First-principles data

HSE06 run on W2SeSTe2 (Pm) (remark: doubtful: it includes the strain energy of another functional's geometry) finished: energy of mixing from WSTe and WSeTe in the R3m structure = -2.759 meV/atom